{"compound": "ZrNi2P2", "space_group": "I4/mmm", "system": "+1% equibiaxial strain in (100)", "method": "HSE12s", "density of states within about 0.2 eV of the Fermi energy [states/eV per atom]": 0.181, "strain energy [meV/atom]": 2.854, "average in-plane stress (tensile positive) [GPa]": 3.625}
{"compound": "Mo2Ru3Ni", "space_group": "P3m1", "system": "[11-20], [1-100] shear strain component = +1.5%", "method": "HISS", "density of states within about 0.2 eV of the Fermi energy [states/eV per atom]": 0.718, "strain energy [meV/atom]": 0.961, "shear stress [GPa]": 1.496}
{"compound": "φ-AgIn2", "space_group": "I4/mcm", "method": "HISS", "density of states within about 0.2 eV of the Fermi energy [states/eV per atom]": 0.306}
{"compound": "W3Fe5", "space_group": "P4/mmm", "method": "r²SCAN", "density of states within about 0.2 eV of the Fermi energy [states/eV per atom]": 0.515, "electron spin polarization in an energy window around EF [%]": 14.99, "maximum site-projected spin moment [Bohr magnetons]": 2.471}